DFT results

r2SCAN+rVV10 gives cubic SrO (100) on a cubic Dy2O3 (110) substrate a work of separation of 0.791 J/m², a shortest distance across of 2.26 Å and an interface dipole of -0.397 eV.

r2SCAN+rVV10 gives rhombohedral Y2C (0001) on an orthorhombic ZrGe2 (010) substrate, fit 2 a work of separation of 3.37 J/m², a shortest distance across of 2.85 Å and a contact potential of -1.41 eV.

r2SCAN+rVV10 predicts that Fm-3m Ag(111) on I4/m Hf5Te4(110) has a work of separation of 1.30 J/m², a shortest distance across of 2.89 Å and a contact potential of 1.04 eV.

r2SCAN+rVV10 predicts that rhombohedral Al2O3 (0001) on a rhombohedral RbHoSe2 (0001) substrate, fit 2 has a work of separation of 0.405 J/m², a shortest distance across of 2.76 Å and an interface dipole of 1.34 eV.

r2SCAN+rVV10 gives hexagonal WC (10-10) on a cubic NdSb (100) substrate a work of separation of 1.96 J/m², a shortest distance across of 2.30 Å and a contact potential of 1.49 eV.

r2SCAN+rVV10 gives trigonal TiSe2 (0001) on a tetragonal ZrGeO4 (112) substrate (remark: this method failed a lab check: work of separation) a work of separation of 0.402 J/m².

r2SCAN+rVV10 predicts that rhombohedral TeO3 (12-32) on a rhombohedral Ag3AsSe3 (11-20) substrate has a work of separation of 1.07 J/m², a shortest distance across of 2.19 Å and an interface dipole of 1.83 eV.

r2SCAN+rVV10 predicts that orthorhombic YSi (010) on a hexagonal Ru7B3 (0001) substrate has a work of separation of 3.30 J/m², a shortest distance across of 2.42 Å and a contact potential of -2.23 eV.

r2SCAN+rVV10 gives tetragonal KN3 (001) on a rhombohedral LaCuO2 (11-20) substrate a work of separation of 0.542 J/m², a shortest distance across of 2.66 Å and an interface dipole of 1.86 eV.

r2SCAN+rVV10 predicts that cubic CaF2 (111) on a monoclinic BiVO4 (110) substrate has a work of separation of 0.409 J/m², a shortest distance across of 2.40 Å and an interface dipole of 0.224 eV.

r2SCAN+rVV10 gives cubic NbIr3 (110) on a cubic ZnTe (110) substrate, fit 2 (remark: this method failed a lab check: work of separation) a work of separation of 2.38 J/m².

r2SCAN+rVV10 gives cubic NaI (100) on a cubic RuTe2 (100) substrate a work of separation of 0.418 J/m², a shortest distance across of 3.04 Å and an interface dipole of -0.917 eV.

r2SCAN+rVV10 gives cubic Y2C3 (100) on a cubic CaSe (100) substrate (remark: this method failed a lab check: work of separation) a work of separation of 0.814 J/m².

r2SCAN+rVV10 gives cubic SrF2 (111) on a trigonal Ge2Sb2Te5 (0001) substrate, fit 2 a work of separation of 0.231 J/m², a shortest distance across of 3.06 Å and an interface dipole of 0.0403 eV.

r2SCAN+rVV10 gives hexagonal Os (0001) on a TiSi2 (001) (Fddd) substrate a work of separation of 5.50 J/m², a shortest distance across of 2.50 Å and a contact potential of 1.83 eV.

r2SCAN+rVV10 gives rhombohedral LaAlO3 (01-12) on a cubic Sr3BiN (100) substrate, fit 3 a work of separation of 2.43 J/m² and a shortest distance across of 2.09 Å.